First-principles data

Task: estimate the HSE06 result for the (110) face of tetragonal hafnium zirconium carbide (HfZr4C5) in #139 (4.7 Å slab).
Answer: calculated band gap Eg 0.00 eV